Computed values

r2SCAN gives the (010) face of beta-WP2 (16.7 Å film) an average DOS within approximately ±0.2 eV of the Fermi level of 0.278 states/eV per atom.
BLYP predicts that the (010) face of TiZrSi2 [P21/m, no. 11] (5.5 Å film) has an average DOS within approximately ±0.2 eV of the Fermi level of 0.537 states/eV per atom.
LDA (VWN) predicts that Mo2W [Fmmm, no. 69] has an average DOS within approximately ±0.2 eV of the Fermi level of 0.560 states/eV per atom and an average band velocity magnitude at E_F of 7.567 10⁵ m/s.
SCAN predicts that NaTl-type ZnLi [Fd-3m, no. 227] has an average DOS within approximately ±0.2 eV of the Fermi level of 0.289 states/eV per atom and an average band velocity magnitude at E_F of 10.69 10⁵ m/s.
PBE gives the (10-10) face of NbC [P63/mmc, no. 194] (16.2 Å film) an average DOS within approximately ±0.2 eV of the Fermi level of 0.485 states/eV per atom.
r2SCAN gives the (10-10) face of ZrN [P63/mmc, no. 194] (8.2 Å film) (remark: doubtful) an average DOS within approximately ±0.2 eV of the Fermi level of 0.318 states/eV per atom.
PBEsol predicts that the (110) surface of LiAg2Cd [Fm-3m] (4.6 Å film) (remark: doubtful) has an average DOS within approximately ±0.2 eV of the Fermi level of 0.366 states/eV per atom.
PBE gives the (10-10) face of NbZr2N3 [P-3m1, no. 164] (8.3 Å film) an average DOS within approximately ±0.2 eV of the Fermi level of 0.546 states/eV per atom.